Simulation summary

Q: What does vdW-DF2 give for a chlorine dopant on a sulfur site (site 2 of 7) in ordered WS1.75Te0.25 (space group P3m1) (1 out of 21) (remark: doubtful)?
A: The net spin magnetization integrated over the cell is 0.363 Bohr magnetons and the highest spin magnetic moment among all atomic sites is 0.068 Bohr magnetons.

Task: estimate the PBEsol result for a neutral nitrogen interstitial in spinel tin(IV) nitride (28-atom supercell) (remark: doubtful).
Answer: net spin magnetization integrated over the cell 0.221 Bohr magnetons and highest spin magnetic moment among all atomic sites 0.062 Bohr magnetons

Task: estimate the r2SCAN result for a zinc dopant on an aluminum site in LaYAlGaO6 (space group R3) (1 out of 4).
Answer: net spin magnetization integrated over the cell 0.997 Bohr magnetons and highest spin magnetic moment among all atomic sites 0.098 Bohr magnetons

Q: What does PBE give for a lanthanum dopant on a cerium site in CeAuSn (space group P6_3mc) (25% La doping)?
A: The net spin magnetization integrated over the cell is 3.021 Bohr magnetons and the highest spin magnetic moment among all atomic sites is 0.927 Bohr magnetons.

Q: What does PBEsol give for a copper dopant on a cadmium site (site 4 of 5) in MgCd5Te6 (space group P3m1) (1 out of 15) (remark: doubtful)?
A: The net spin magnetization integrated over the cell is 0.330 Bohr magnetons and the highest spin magnetic moment among all atomic sites is 0.065 Bohr magnetons.

Task: estimate the HSE06 result for the neutral antimony vacancy (site 1 of 2) in GeSb2S2Te2 (space group R3m) (28-atom supercell) (remark: doubtful).
Answer: net spin magnetization integrated over the cell 0.000 Bohr magnetons and highest spin magnetic moment among all atomic sites 0.000 Bohr magnetons

Task: estimate the PBE result for the neutral oxygen vacancy (next to 1 Mo) in ordered W0.5Mo0.5O3 (space group P4mm) (32-atom supercell) (remark: doubtful).
Answer: net spin magnetization integrated over the cell 0.444 Bohr magnetons and highest spin magnetic moment among all atomic sites 0.149 Bohr magnetons

Task: estimate the PBE+D3(BJ) result for the neutral magnesium vacancy (site 1 of 2) in MgZn2O3 (space group P1) (24-atom supercell).
Answer: net spin magnetization integrated over the cell 2 Bohr magnetons and highest spin magnetic moment among all atomic sites 0.428 Bohr magnetons

Q: What does PBE give for an antimony dopant on a tellurium site (next to 1 Li, 2 Sc and 1 Te) in LiScTe4 (space group P2_1/c) (1 out of 16) (remark: doubtful: the moment doesn't fit the electron count, so bands are partly filled on this k-mesh)?
A: The net spin magnetization integrated over the cell is 0.554 Bohr magnetons and the highest spin magnetic moment among all atomic sites is 0.302 Bohr magnetons.

Task: estimate the PBEsol result for a germanium dopant on a nitrogen site in aluminium nitride (doped at 1 in 24, biaxially strained by +2.4% in the (0001) plane).
Answer: net spin magnetization integrated over the cell 1 Bohr magnetons and highest spin magnetic moment among all atomic sites 0.157 Bohr magnetons

Q: What does LAK give for an aluminum dopant on a silicon site in MoCoSi (space group F-43m) (25% Al doping)?
A: The net spin magnetization integrated over the cell is 2.844 Bohr magnetons and the highest spin magnetic moment among all atomic sites is 0.577 Bohr magnetons.

Q: What does PBEsol give for the neutral silicon vacancy (site 1 of 4) in ordered Sn0.0625Ge0.0625Si0.875 (space group P-4m2) (32-atom supercell) (remark: doubtful: the moment doesn't fit the electron count, so bands are partly filled on this k-mesh)?
A: The net spin magnetization integrated over the cell is 0.578 Bohr magnetons and the highest spin magnetic moment among all atomic sites is 0.090 Bohr magnetons.

Task: estimate the PBEsol result for Cd substituting for Ga (site 3 of 3) in InGaN2 (space group P3m1) (1 in 9) (remark: doubtful).
Answer: net spin magnetization integrated over the cell 0.003 Bohr magnetons and highest spin magnetic moment among all atomic sites 0.000 Bohr magnetons

Task: estimate the PBE result for the neutral tin vacancy in ordered Sn0.5Si0.5O2 (space group Cmmm) (24-atom supercell) (remark: doubtful: the moment doesn't fit the electron count, so bands are partly filled on this k-mesh).
Answer: net spin magnetization integrated over the cell 1.358 Bohr magnetons and highest spin magnetic moment among all atomic sites 0.215 Bohr magnetons

Q: What does PBE give for the neutral indium vacancy (site 2 of 2) in Sc3In2AlN6 (space group P3m1) (36-atom supercell)?
A: The net spin magnetization integrated over the cell is 2.999 Bohr magnetons and the highest spin magnetic moment among all atomic sites is 0.551 Bohr magnetons.

Task: estimate the PBE result for a titanium dopant on an indium site in InSi2TaO8 (space group I-4m2) (1 out of 4).
Answer: net spin magnetization integrated over the cell 1 Bohr magnetons and highest spin magnetic moment among all atomic sites 0.669 Bohr magnetons